DFT results

Task: estimate the r²SCAN result for La2ReOs2B5 in C2.
Answer: optical dielectric constant (real part, 633 nm) 9.6 and imaginary permittivity ε″ at 633 nm 17

Q: What does r2SCAN+rVV10 give for Cs4U3PuS8 in R-3m, #166?
A: The number of electrons in occupied 5p states per Cs atom is 5.9, the occupied Cs 5p band centre relative to E_F is -10.28 eV, the number of electrons in occupied 6d states per U atom is 2.1, the number of electrons in occupied 5f states per U atom is 3.1, the occupied U 5f band centre relative to E_F is -0.61 eV and the number of electrons in occupied 6d states per Pu atom is 1.9.

Q: What does r²SCAN give for Zr5HgIn4 in P4/mmm, #123?
A: The partial DOS of Zr 4d states at E_F per eV and Zr atom is 0.96, the partial DOS of Hg 5d states at E_F per eV and Hg atom is 0.033, the partial DOS of In 5s states at E_F per eV and In atom is 0.025 and the partial DOS of In 5p states at E_F per eV and In atom is 0.16.

Q: What does r²SCAN give for Nb5MoRu2 in I4/mmm, #139?
A: The interband ε_2 at 0.5 eV is 62, the interband ε_2 at 0.75 eV is 57, the interband ε_2 at 1 eV is 46, the interband ε_2 at 1.25 eV is 52, the interband ε_2 at 1.5 eV is 61 and the interband ε_2 at 2 eV is 41.

Q: What does r2SCAN+rVV10 give for Zr6RuBr15 in Im-3m, #229?
A: The ħω_p is 0.97 eV, the RMS Fermi velocity is 1.42 ×10⁵ m/s, the ρ_0λ product is 78.7 ×10⁻¹⁶ Ω m² and the current spin polarization is -94 %.

Q: What does r²SCAN give for Ca2RhIrZn in Imm2, #44?
A: The electronic DOS at the Fermi energy is 0.47 per eV per atom.

Task: estimate the r2SCAN+rVV10 result for C16H14N6O in P-1, #2.
Answer: electron DOS effective mass 7.9 m0, N_c at 300 K 5.6e+20 cm^-3, energy difference between the first and second conduction bands 0.01 eV, m_h* 23 m0, m*_DOS,h 12 m0 and valence-band effective DOS at 300 K 1.1e+21 cm^-3

Task: estimate the r2SCAN+rVV10 result for BaIrSb in P213, #198.
Answer: electronic DOS at the Fermi energy 0.23 per eV per atom

Task: estimate the r²SCAN result for Ba2In3Ge2 in C2/m, #12.
Answer: absorption cross section per unit volume of a small sphere in water from 400 to 700 nm 17 μm²/μm³ and absorption cross section per unit volume of a small sphere in water from 700 to 1350 nm 4.4 μm²/μm³

Task: estimate the r²SCAN result for Mo3S3Br in R-3, #148.
Answer: colour parameter L* 69, a* (CIELAB colour) 2, CIE 1976 b* coordinate -2 and colour coordinate C* (CIELAB) 3

Task: estimate the r²SCAN result for BaAu6Al4 in P1, #1.
Answer: number of electrons in occupied 5p states per Ba atom 6.0, occupied Ba 5p band centre relative to E_F -13.74 eV, number of electrons in occupied 5d states per Au atom 9.7, occupied Au 5d band centre relative to E_F -5.14 eV, number of electrons in occupied 3p states per Al atom 2.4 and occupied Al 3p band centre relative to E_F -3.72 eV

Q: What does r2SCAN+rVV10 give for Bi2CuMnSe5 in Cmc21, #36?
A: The μ_Cu is -0.12 μ_B and the μ_Mn is 4.08 μ_B.

Q: What does r²SCAN give for Mn3GeC in Cmcm, #63?
A: The normalized volume derivative of the magnetic moment, (V/M)(dM/dV) is 1.05 and the bulk modulus (K) is 125 GPa.

Task: estimate the r²SCAN result for NiPt2Au in R-3m.
Answer: interband ε_2 at 3 eV 13 and interband ε_2 at 5 eV 4.9

Q: What does r²SCAN give for Pd6Pt5Cu in Cmmm?
A: The partial DOS of Pd 4d states at E_F per eV and Pd atom is 1.57, the partial DOS of Pt 5d states at E_F per eV and Pt atom is 1.67 and the partial DOS of Cu 3d states at E_F per eV and Cu atom is 0.69.

Task: estimate the r²SCAN result for MgAg2In in P63/mmc, #194.
Answer: reflectance at a wavelength of 450 nm 70 %, reflectance at a wavelength of 550 nm 65 %, reflectance at a wavelength of 633 nm 67 % and reflectance at a wavelength of 650 nm 65 %